MnPO3 [C2/m] was studied in rev-vdW-DF2, where its mean radius of the first coordination shell around the oxygen site equals 1.562 angstrom.

Within GGA-PBEsol, MgHgO10 [C2/m] is found to have a mean radius of the first coordination shell around the oxygen site of 2.000 angstrom.